Q: What does r²SCAN+SOC give for substitutional Mg on the In site (site 1 of 4) in CaY2In9 [#123] (1 in 18)?
A: The substitution energy is 0.05 eV.